crystal & case & functional & log10 of the forward rate coefficient in s⁻¹ at 200 °C & log10 of the forward rate coefficient in s⁻¹ at 300 °C & log10 of the forward rate coefficient in s⁻¹ at 400 °C & common logarithm of the rate constant of the back reaction in s⁻¹ per site, at 300 °C and unit coverages \\
\hline
N$_{2}$H$_{4}$* dissociation to 2 NH$_{2}$* on Ir(111) with 1.9 ethylcyclopentadienyl (EtCp) per nm² & 1.61 nm² cell & harmonic transition-state theory on RPBE//rev-vdW-DF2 & 7.3 & 8.1 & 8.7 & 6.6 \\